Q: What does HSE06-D3(BJ)//r2SCAN+rVV10 give for gaseous In(C2H5)3 (remark: only r2SCAN+rVV10 has a lab check's verdict)?
A: The ΔE_dim per dimer, negative when the dimer is bound is -0.47 eV.

Task: estimate the r2SCAN+rVV10 result for gaseous AlF2(C2H5).
Answer: ΔE_dim per dimer, negative when the dimer is bound -2.17 eV

Task: estimate the RPBE//r2SCAN+rVV10 result for gaseous Ga(NMe2)3 (remark: only r2SCAN+rVV10 has a lab check's verdict).
Answer: ΔE_dim per dimer, negative when the dimer is bound -0.44 eV